Ruddlesden-Popper phase Sr4Ti3O10, (001)-oriented film under +0.5% biaxial strain, space group I4/mmm by r2SCAN+rVV10 (remark: not checked against measurements) → energy cost of straining the stress-free cell 11.3 meV per formula unit, mean biaxial stress (negative if compressive) 1.7 GPa
C2H6 adsorbed on Mo(110), with half a layer of O in threefold hollows (2×1), coverage 0.89 per nm², intact by r2SCAN+rVV10 → closest nonbonded contact between adsorbate H and surface Mo 2.74 Å, largest Δd(C-H) on adsorption 0.011 Å, maximum change in C–C bond length upon adsorption -0.004 Å
single copper adatom on the hydrogen-terminated (111) surface of silicon (one hydrogen atom per top-layer atom) by transition-state theory on HSE06//r2SCAN+rVV10 with r2SCAN+rVV10's prefactor (remark: the same calculation in r2SCAN+rVV10 missed its lab check on barriers; the adatom is metastable, as it's lower once it enters or rearranges the surface; the program warned about an electronic state; only a scale, as the barrier is under 3 kT) → single-path hopping rate in the most favourable direction at 25 °C 4.1e+11 s⁻¹, single-path hopping rate in the most favourable direction at 100 °C 6e+11 s⁻¹, single-path hopping rate in the most favourable direction at 250 °C 9.4e+11 s⁻¹, single-path hopping rate in the most favourable direction at 400 °C 1.2e+12 s⁻¹
wurtzite AlN with Mg on 18.8% of the cation sites and compensating vacancies on 6.25% of the N sites, stress-free, one quasi-random Al39Mg9N45 cell, single domain by DFT (LDA) (remark: not checked against measurements) → piezoelectric coefficient e33 2.04 C/m², piezoelectric coefficient e31 -0.60 C/m², piezoelectric coefficient e15 -0.35 C/m², e31,f -1.52 C/m²
MoSi2 (molybdenum disilicide) (I4/mmm), (112) surface, outer planes as cut: Si/Mo/Si/Si at depths of 0.0/0.6/1.3/2.0 Å, axes: 3.2 × 3.2 × 7.9 Å by optB88-vdW//rev-vdW-DF2 (remark: not checked against measurements) → vacuum work function 4.95 eV [observed: MoSi2 (I4/mmm): work function 4.73 eV]
amorphous Ta2O5 with 4.7 OH per nm², reaction O-H* + MoO2Cl2 → O-MoO2Cl* + HCl at a full inhibitor layer of trimethoxy(propyl)silane (bound by Si(nPr)(OMe)3 + H* → SiC5H13O2* + CH4O; 1.6 per nm²), 1.27 nm² cell by r2SCAN+rVV10 (remark: one patch of a glass that a learned potential made; the slab has a lower form) → qB(reacting O, TS) from Bader charge analysis -1.22 e, qB(reacting H, TS) from Bader charge analysis 0.56 e, qB(reacting Mo, TS) from Bader charge analysis 2.59 e, qB(reacting Cl, TS) from Bader charge analysis -0.67 e
dissociation of adsorbed CH2C(O)O into adsorbed CHC(O)O and H on Ru(10-11) by RPBE//rev-vdW-DF2 → intrinsic activation energy of the surface step, from the adsorbed reactant 0.54 eV
reaction Ta((CH3)3CN)(N(CH3)2)(NH2)* + H* → Ta((CH3)3CN)(NH2)* + HN(CH3)2* on N-terminated ε-TaN(10-11) by harmonic transition-state theory on optB88-vdW//rev-vdW-DF2 (remark: the same calculation in rev-vdW-DF2 missed its lab check on barriers; the saddle is only one stage's, and another may be higher; a much lower path may exist; DFT didn't follow the whole path) → log10 of the forward rate coefficient in s⁻¹ per surface site at 200 °C, for unit coverages of the reactants -9.7, log10 of the forward rate coefficient in s⁻¹ per surface site at 300 °C, for unit coverages of the reactants -5.8, log10 of the forward rate coefficient in s⁻¹ per surface site at 400 °C, for unit coverages of the reactants -3.0, log10 of the reverse reaction rate per site in s⁻¹ at unit coverages and 300 °C 2.2